Simulation summary

Formula & System & Method & Remark & BE(Pd 3d5/2) relative to the Fermi edge with single-line experimental calibration [eV] & Binding energy offset of the palladium 3d5/2 photoemission peak from the substrate's own peak [eV] \\
\hline
pristine Pd(111) & surface Pd atom (bonded to 9 Pd, and to C and Ru of the adsorbate; 0.1 Å above the adsorbate-free surface's top heavy atom) beside intact adsorbed Ru(EtCp)2, at a coverage of 0.95/nm² & PBEsol ΔSCF on r2SCAN+rVV10 geometries & its lab check passed, but had no case like this; partly dissociated, with a bond stretched by over 18% & 335.17 & 0.09 \\